Computed values

Calculations on intermetallic AgPdZn2 (P2/m) with DFT-PBE yield a volume per atom of 15 Å³ per atom.

Calculations on the intermetallic Mg2PdZn(110) surface (P4/mmm) (4.5 Å thick layer) with revPBE (remark: doubtful: it includes the strain energy of another functional's geometry) yield a surface energy per unit area of 0.9 J/m2.

Calculations on the (010) surface of CdV2O6 (C2/m) (5.4 Å film) with SCAN (remark: doubtful: it includes the strain energy of another functional's geometry) yield a surface energy per unit area of 0.5 J/m2.

With DFT-r2SCAN, we obtain for the point defect P_{S} (site 4 of 5) in 15R-zinc monosulfide (R3m) (sublattice concentration 1/20) an a-axis lattice constant of 3.802 Å, a c of 46.97 Å, a mean dopant–neighbour distance over the 4 closest atoms of 2.322 Å and a relative change in volume per atom of 0.118 %.

Calculations on MoWS2Se2 (P3m1) with r2SCAN+D3(BJ) yield an a-axis lattice constant of 3.232 Å and a c of 25.43 Å.

Calculations on the intermetallic FeCo2Ni(100) surface (I-4m2) (5.2 Å thick layer) with EAM (force field) yield a surface energy per unit area of 1.9 J/m2.

With DFT-PBEsol, we obtain for the pyrite-type ruthenia(110) surface (3.4 Å thick layer) a work function φ of 5.2 eV. In experiments on RuO2 (tetragonal, P42/mnm), the work function is 5.2 eV.

Calculations on Sc substituting for Ta (site 1 of 3) in TiTa3C3 (R3m) (1 in 12) with DFT-r2SCAN yield an average DOS within approximately ±0.4 eV of the Fermi level of 0.333 states/eV per atom.